First-principles data

[DFT-r2SCAN] Cr2NiAg (space group No. 123), at the lattice parameters of Cr2NiCu: density of states within about 0.4 eV of the Fermi energy = 0.996 states/eV per atom, highest spin magnetic moment among all atomic sites = 2.731 μB, atomic orbital magnetic moment (most magnetic element) = -0.006 μB
[DFT-r2SCAN] NbWMn4 (space group No. 164) (remark: doubtful: a missing or small moment may come from starting with too little spin, or none): ΔEf = 0.17 eV per atom
[r2SCAN+rVV10] TiPtSe2Te2 (space group No. 164): ΔEf = -0.64 eV per atom
[DFT-HSE06] C10HgMn2O10 (space group No. 2), +1.5% (010) biaxial strain: calculated band gap = 3.74 eV
[evGW0+BSE] K2NaNF6 (space group No. 225): electron–hole binding energy of the lowest direct excitonic state = 2.499 eV, spectral position of the lowest-energy bright exciton = 4.319 eV, index of refraction at 589 nm (excitons included) = 1.685
[r2SCAN+D3(BJ)] ZrSn3S8 (space group No. 156): mean atomic volume = 23.0 Å^3/atom
[DFT (LDA)] Mn5Ru (space group No. 38): ΔEf = -0.02 eV per atom
[DFT-HSE06] La2NiAlO6 (space group R-3) (remark: doubtful: the run may have ended in a false, metastable or unconverged electronic or spin state): calculated band gap = 0.00 eV